DFT results

| Crystal | Symmetry | Theory | ΔH$_{f}$ [eV atom⁻¹] |
|---|---|---|---|
| In3Ge2 | Cmcm | r²SCAN | 0.08 |